DFT results

* a-InGaZnO4 at a low density of 4.75 g/cm³, O atom (bonded to 3 Ga; 3.30 Å from the defect) at interstitial H (charge +1; as a hydroxyl; nearest metals Ga at 2.3 Å, Ga at 2.6 Å, In at 2.7 Å, Ga at 2.9 Å and Ga at 3.1 Å): HSE06 on r2SCAN geometries (remark: such values missed their lab check; a learned potential made the glass; includes a lasting rearrangement of the glass) NQCC C_Q for ¹⁷O 5.96 MHz
* α-cristobalite SiO2(101) at a single-silanol coverage of 4.9 groups/nm², etch step (*O)3Zr(OH) + HF(g) → (*O)3ZrF + H2O(g) (HF replacing OH; Zr in place of the reacting Si atom), 1.63 nm² slab model: r2SCAN+rVV10 (remark: not checked against measurements) ΔE_rxn with reactants and products at infinite separation -0.51 eV, energy change on forming the adsorbed products from the separated reactants -1.25 eV, desorption energy E_des of the volatile product 0.74 eV
* non-crystalline HfO2 with an areal fluorine density of 6.7 atoms nm⁻², reaction F* + BuSH → SBu* + HF (BuSH = butanethiol), slab cell with a surface area of 1.19 nm²: r2SCAN+rVV10 (remark: one patch of a glass that a learned potential made; other bonds change too; the slab has a lower form) d(S–Hf) of the new bond in the product 2.74 Å
* bare Mo(110) slab, reaction SiMe2(nOct)(NMe2) → SiMe2(nOct)* + NMe2* (SiMe2(nOct)(NMe2) = (dimethylamino)dimethyl(octyl)silane), supercell area 1.54 nm², p_gas = 10 Pa: transition-state theory on optB88-vdW//r2SCAN+rVV10 (remark: r2SCAN+rVV10 missed its lab check on sticking probabilities; crowded by its periodic images; the product can fall back, so it assumes a further step that takes 1 s; with estimated vibrations) log10(net TOF / s⁻¹) at 150 °C, without competing reactions 2.7, log10(net TOF / s⁻¹) at 250 °C, without competing reactions 3.4, log10(net TOF / s⁻¹) at 350 °C, without competing reactions 2.2, log10(net TOF / s⁻¹) at 450 °C, without competing reactions -0.4
* indium zinc oxide (amorphous, 1 In per 3 Zn), 81 O atoms, quenched sample no. 1, free of defects: HSE06 on r2SCAN geometries (remark: such values missed their lab check; a learned potential made the glass) average absolute nuclear quadrupole coupling constant C_Q of ¹⁷O across all sites 2.69 MHz, mean absolute ¹⁷O C_Q of the 7 OM3 sites (M = metal) 3.92 MHz, mean absolute ¹⁷O C_Q of the 73 OM4 sites (M = metal) 2.58 MHz
* vacuum-separated Hf0.5Zr0.5O2 (112) slab containing 8 cation planes and constructed from the tetragonal structure (space group P42/nmc), orientation given for a 3.6 Å × 3.6 Å × 5.2 Å cell, alternating hafnium and zirconium planes, 1×2 lateral cell, bare surfaces: r2SCAN+rVV10 (remark: not checked against measurements) E(parent bulk) − E(monoclinic P21/c bulk) 94.9 meV per cation
* P42/nmc tetragonal HfO2:(La,F), La on 6.25% of cation sites, F on 3.12% of anion sites, σ = 0, single SQS configuration, Hf30La2O62F2: HSE06 on r2SCAN+rVV10 geometries (remark: the same calculation in r2SCAN+rVV10 missed its lab check) ΔE relative to the polar Pca2_1 phase 57.7 meV per formula unit
* Ru(0001) (clean surface), C atom (in C2H6N; bonded to 3 H and N; one of 2 alike) of reacted Ta(NMe2)5 (split into C8H24N4Ta (on Ru) and C2H6N (on Ru)), coverage 0.99 × 10¹⁴ cm⁻²: PBEsol ΔSCF on r2SCAN+rVV10 geometries (remark: its lab check passed, but had no case like this; other products may be lower) C 1s binding energy (referenced to the Fermi level, calibrated to one measured line) 285.29 eV
* cyclo[CCHCHCHCHCH]* → CHCHCHCHCHC* on the N/Ti-terminated (100) surface of TiN: rev-vdW-DF2 (remark: not checked against measurements) ΔE of reaction with adsorbates at infinite separation 1.87 eV
* 2×1-reconstructed Si(001), otherwise Cl-terminated, reaction Si4H10(g) → Si2H5* + Si2H5* (dissociative adsorption) at the two atoms of one dimer (bare Si and bare Si), lateral cell area of 2.36 nm²: transition-state theory on RPBE//r2SCAN+rVV10 (remark: r2SCAN+rVV10 missed its lab check on barriers; a lower path may exist) log rate (base 10, s⁻¹ per free site) with the gas at 1 Torr as the initial state, at 400 °C -8.4, log rate (base 10, s⁻¹ per free site) with the gas at 1 Torr as the initial state, at 600 °C -6.5, log rate (base 10, s⁻¹ per free site) with the gas at 1 Torr as the initial state, at 800 °C -5.3, log rate (base 10, s⁻¹ per free site) with the gas at 1 Torr as the initial state, at 1000 °C -4.4
* the reaction Ir(PF3)3* → Ir(PF3)2* + PF3* on Al/Ir-terminated IrAl(110): rev-vdW-DF2 (remark: this method puts whole depositions too far uphill) ΔE of reaction with adsorbates at infinite separation -0.98 eV
* the gas-phase dissociative ionization e⁻ + MoCl(PMe3)2 → MoCl(PMe3) + PMe3⁺ + 2 e⁻: B2GP-PLYP-D3(BJ)//ωB97X-D3(BJ) (remark: not checked against measurements) 0 K thermochemical threshold energy 8.87 eV